DFT results

InAsO4 [P21/c]
functional: vdW-DF-cx
CBM effective mass: 0.19 m0

As2SO2 [C2], +4.5% biaxial strain in the (001) plane, other dimensions held
functional: LMBJ
remark: doubtful
CBM effective mass: 1.13 m0

LiNbO3-type MgTiO3 [R3c], +2% biaxial strain in the (0001) plane
functional: DFT-r2SCAN
remark: doubtful
CBM effective mass: 2.00 m0

Hg2NBr [P63/mmc]
functional: DFT-PBEsol
CBM effective mass: 0.29 m0

BaSrPCl [R3m]
functional: DFT-r2SCAN
CBM effective mass: 0.49 m0

BaGa4O7 [Pmn21], -0.5% biaxial strain in the (001) plane
functional: DFT-PBEsol
CBM effective mass: 0.33 m0

defect chalcopyrite CdAl2Se4 [I-4], +0.8% biaxial strain in the (001) plane
functional: DFT (LDA)
CBM effective mass: 0.18 m0

C7H6N2 [P21]
functional: HSE06+D3
CBM effective mass: 2.76 m0

LiInGeS4 [I-4]
functional: WC
CBM effective mass: 0.35 m0

cadmium tin phosphide CdSnP2 [P-4m2]
functional: DFT-r2SCAN
CBM effective mass: 0.05 m0
measured: CdSnP2 (chalcopyrite, I-42d): electron mass 0.036 m_e (300 K)

indium gallium sulfide InGa3S4 [R3m], at 4 GPa
functional: r2SCAN+D3(BJ)
CBM effective mass: 0.48 m0

LaFCl2 [R3m]
functional: rev-vdW-DF2
CBM effective mass: 2.12 m0

C4H6N6S3 [C2/c]
functional: r2SCAN+rVV10
remark: doubtful
CBM effective mass: 4.54 m0

Bi2S3O10 [C2/c]
functional: DFT-PBEsol
CBM effective mass: 1.32 m0

MgZn6S6Se [R3m], +2% biaxial strain in the (0001) plane
functional: DFT-PBEsol
CBM effective mass: 0.16 m0

RbIn2GaI4 [P2/m]
functional: DFT-r2SCAN
remark: doubtful
CBM effective mass: 0.33 m0

C10H10Cl6IN2P [C2/m]
functional: DFT (LDA)
CBM effective mass: 1.11 m0

LiAuAl2Se4 [I-42m]
functional: HSE03
CBM effective mass: 0.21 m0

C18H8B2N4O4 [P-1]
functional: rVV10
remark: doubtful
CBM effective mass: 2.55 m0

Pb4SnS4Te [I4mm], -0.5% uniaxial strain along [100]
functional: DFT-r2SCAN
CBM effective mass: 0.22 m0

iron bismuth fluoride FeBi2F8 [C2/m]
functional: r2SCAN+rVV10
CBM effective mass: 1.22 m0

AlGaO3 [C2/c], +0.8% biaxial strain in the (001) plane
functional: DFT-PBEsol
CBM effective mass: 0.32 m0

Zn3Be2S4Se [I-4m2]
functional: DFT-r2SCAN
CBM effective mass: 0.46 m0

aluminum tin antimonide AlSnSb [P-3m1]
functional: DFT-r2SCAN
CBM effective mass: 0.18 m0

Zn5S4Te [I-4]
functional: DFT-PBEsol
CBM effective mass: 0.14 m0

C7H7ClO4 [P-1], at 1 GPa
functional: mBJ
remark: doubtful
CBM effective mass: 7.47 m0

CF2O3S2 [P3121]
functional: r2SCAN+D3(BJ)
remark: doubtful
CBM effective mass: 3.75 m0

SnH2F2 [C2/c], at 1 GPa
functional: r2SCAN+D3(BJ)
remark: doubtful
CBM effective mass: 0.82 m0

manganese iodide MnI2 [C2/m], on the lattice of MnAt2
functional: HSE06+D3(BJ)
CBM effective mass: 0.63 m0

SiP2O6F2 [P-3]
functional: optPBE-vdW
CBM effective mass: 0.56 m0

sodium barium cadmium antimonide NaBaCdSb [F-43m]
functional: DFT (LDA)
CBM effective mass: 0.15 m0

Sc2Al3P3S3 [Pmm2]
functional: AM05
CBM effective mass: 1.25 m0